{"formula": "gaseous TiCl3(OtBu)", "case": "name: (tert-butoxo)trichlorotitanium", "xc": "G0W0@ωB97X-D3(BJ)//ωB97X-D3(BJ)", "remark": "not checked against measurements", "binding energy of occupied level 19 (counted from the highest, with levels of like energy grouped) [eV]": 31.1}
{"formula": "Ge(111) covered by 1 ML H (one per top Ge atom)", "case": "etch step (*Ge)GeCl3 + Cl(g) → *Ge• + GeCl4(g) (Cl• breaking the last Ge-Ge back bond), cell area 1.25 nm²", "xc": "r²SCAN+rVV10", "remark": "its electronic state is in doubt; the saddle covers only a later part of the step; without the halogen atom's spin-orbit coupling", "zero-point correction to the transition-state energy (relative to the separated reactants) [eV]": 0.02}
{"formula": "low-cristobalite SiO2(101) (single-silanol coverage: 4.9 nm⁻²)", "case": "band of the antisymmetric Si-O stretch of O bonded to C and Si (mixed with the skeletal bend at Si bonded to C and three O; 2 modes per cell) at the reacting site after the step O-H* + Si(nPr)(OMe)3 → O-Si(nPr)(OMe)2* + MeOH, simulation cell of 1.6 nm²", "xc": "rev-vdW-DF2", "remark": "the product may have lower forms", "mean length of the stretching bonds [Å]": 1.657}
{"formula": "amorphous indium-zinc oxide (1:2 In:Zn)", "case": "Zn atom (bonded to 4 O at 1.87 to 2.23 Å), pristine structure from quench run 7", "xc": "HSE06 on r²SCAN geometries", "remark": "such values missed their lab check; a learned potential made the glass; the sign means little, as η is near 1", "quadrupole coupling C_Q of ⁶⁷Zn [MHz]": -33.3}
{"formula": "(111) face of silicon with all top-layer atoms singly terminated by CH3", "case": "etch step (*Si)3Si(CH3) + HF(g) → (*Si)2SiF(CH3) + *SiH (HF breaking the Si-Si back bond), in-plane cell area of 1.15 nm²", "xc": "HSE06-D3(BJ)//r²SCAN+rVV10", "remark": "not checked against measurements", "reaction energy (from the separated reactants to the product, at the best site found) [eV]": 0.17}
{"formula": "rutile stannic oxide", "case": "Al_Sn-Ta_Sn pair, charge +1, spin 1/2, about Cs symmetry, nucleus: O with 1 Al at 2.03 Å and 2 Sn at 2.21 to 2.25 Å, with the most spin", "xc": "HSE06", "principal ¹⁷O hyperfine value (smallest in size) [MHz]": 74.2, "principal ¹⁷O hyperfine value (middle in size) [MHz]": 75.9, "principal ¹⁷O hyperfine value (largest in size) [MHz]": -311, "core-polarization part of the isotropic ¹⁷O hyperfine coupling [MHz]": 111}
{"formula": "CHCHCHCHCH(a) → CHCHCHCHC(a) + H(a) on the Pt(111) facet", "xc": "harmonic transition-state theory on RPBE//rev-vdW-DF2", "log10 of the forward rate constant in s⁻¹ (200 °C)": 7.6, "log10 of the forward rate constant in s⁻¹ (300 °C)": 8.6, "log10 of the forward rate constant in s⁻¹ (400 °C)": 9.3, "log10 of the backward rate constant in s⁻¹ (300 °C, per site at unit coverages)": 7.0}
{"formula": "β-Si3N4(10-10) covered with NH2 (4.5 nm⁻²) and NH (4.5 nm⁻²)", "case": "band of the bend of NH bonded to two Si (mixed with the antisymmetric Si-N stretch of NH bonded to two Si; 5 modes per cell) at the reacting site after the step N-H* + HfCl4 → N-HfCl3* + HCl, simulation cell of 1.3 nm²", "xc": "rev-vdW-DF2", "remark": "such values missed their lab check in r2SCAN+rVV10; the product may have lower forms", "harmonic wavenumber (intensity-weighted mean) [cm-1]": 1134}
{"formula": "a Ga vacancy near the interface of pseudomorphic Al0.25Ga0.75N on GaN(0001)", "case": "6.1 Å into the Al0.25Ga0.75N from interface 2, the N face, (000-1), of GaN against Al0.25Ga0.75N, at a site bonded to 4 N", "xc": "HSE06", "remark": "one site in one model; one charge is only metastable; the defect moves or rebonds away from this site; includes a wider rearrangement of the stack; not converged with the cell's size; this method missed its lab check", "transition level above valence band of GaN (+4/+3) [eV]": -0.02, "transition level below conduction band of GaN (+4/+3) [eV]": 3.24, "transition level above valence band of Al0.25Ga0.75N (+4/+3) [eV]": 0.24, "transition level below conduction band of Al0.25Ga0.75N (+4/+3) [eV]": 3.47}
{"formula": "intermediate in the aqueous cleavage of the Si-O bond of Si(CH3)2(OH)-OSiH3 (a cluster model of a low-k organosilicate) by HF with H3PO4", "case": "3 further explicit waters, etchant at 1 mol/L, its parts already together, associative path; at this point: adduct", "xc": "B3LYP-D4/C-PCM", "Si-O distance (bond to the leaving group) [Å]": 1.689, "Si-F distance (new bond) [Å]": 1.714, "angle between the new bond and the bond to the leaving group [degrees]": 93}
{"formula": "S diffusion along the Σ7 (21-30)[0001] symmetric tilt grain boundary in hcp Ru", "xc": "RPBE", "remark": "the same calculation in r2SCAN missed its lab check; may depend on the cell's width", "activation energy including any defect formation (along [4-510]) [eV]": 3.10, "activation energy in the easiest direction minus the bulk's [eV]": -1.64, "activation energy in the easiest direction minus the bulk's, plus the segregation energy [eV]": -3.88}
{"formula": "the gas-phase protolysis MoH2(EtCp)2 + HI → MoH2(EtCp)I + EtCpH", "case": "EtCpH: 1-ethylcyclopentadiene", "xc": "transition-state theory with Eckart tunneling on ωB97M-V//ωB97X-D3(BJ)", "remark": "this method missed its lab check on rates", "log10 of the reaction probability per collision (100 °C, high-pressure limit)": -29.9, "log10 of the reaction probability per collision (200 °C, high-pressure limit)": -24.5, "log10 of the reaction probability per collision (300 °C, high-pressure limit)": -21.0, "log10 of the reaction probability per collision (400 °C, high-pressure limit)": -18.5}
{"formula": "amorphous In-Ga-Zn oxide (In:Ga:Zn = 5:1:6)", "case": "Zn atom (bonded to 4 O; 3.65 Å from the defect) at an O vacancy holding one H (charge +1; as H on metal; the missing O was bonded to 2 In and 2 Zn; nearest metals In at 1.8 Å, In at 2.1 Å, Zn at 2.4 Å, Zn at 2.7 Å and Zn at 2.9 Å)", "xc": "r²SCAN", "remark": "such values missed their lab check; a learned potential made the glass; includes a lasting rearrangement of the glass", "quadrupole coupling C_Q of ⁶⁷Zn [MHz]": -20.5, "field-gradient asymmetry η": 0.79}
{"formula": "bare W(110)", "case": "band of the W-O stretch of O bonded to C and W (mixed with the symmetric W-C stretch of C bonded to Mo, O and three W; 2 modes per cell) at the reacting site after the step Mo(CO)6 → Mo(CO)5* + CO*, 1.1 nm² cell", "xc": "r²SCAN+rVV10", "remark": "not checked against measurements; the product may have lower forms", "infrared intensity (per cell, field normal to the surface) [km/mol]": 0.4}
{"formula": "polar orthorhombic (Pca21) ZrO2", "case": "(011) film at 0% biaxial strain, uniform polarization reversal through the tetragonal structure", "xc": "r²SCAN", "remark": "the same calculation in r2SCAN+rVV10 missed its lab check; real films switch at far lower fields", "intrinsic coercive field from the path's steepest slope (forward) [MV/cm]": 10.3, "intrinsic coercive field from the path's steepest slope (backward) [MV/cm]": 10.4}
{"formula": "Cu_Al defect in the topmost plane of the Al-terminated (100) surface of NiAl", "xc": "rev-vdW-DF2", "remark": "this method missed its lab check on pure metals", "segregation energy (from the like site 5.7 Å deep, negative if this site is favored) [eV]": -0.83}